r²SCAN predicts that NbV2Ga [Fm-3m, cubic] has a formation energy of -0.3 eV/atom.

r²SCAN+U+rVV10 predicts that FePdSbO5 [P2/m, monoclinic] has a formation energy of -1.4 eV/atom.